DFT results

formula  case  functional  remark  result
clean (0001) facet of Ru  reaction HfCp2Cl2 → Hf(C5H5)2Cl* + Cl* (HfCp2Cl2 = dichlorobis(cyclopentadienyl)hafnium) at a full inhibitor layer of acetic acid (bound by AcOH → C2H3O2* + ½ H2; 7.6 per nm²), less one molecule per cell,, 1.57 nm² supercell  optB88-vdW//r2SCAN+rVV10  not checked against measurements; a product has no bond to the surface, and might desorb  reaction energy to the adsorbed products, relative to the separated reactants -0.08 eV
CHCO* dissociation to CHC* + O* at the (110) surface of molybdenum  -  optB88-vdW//rev-vdW-DF2  not checked against measurements  surface reaction energy ΔE, each adsorbate in its own cell -1.99 eV